Simulation summary

CuAl2 (I4/mcm), randomly placed Ta atoms on Al sites, 11.9 per 100 lattice sites, or 18% of the Al sites
functional: DFT-PBEsol
root-mean-square displacement of the atoms from their lattice sites: 0.20 Å
largest principal strain against the perfect crystal at equal volume (in any cell, uncertain by up to 2 points): 2.4 %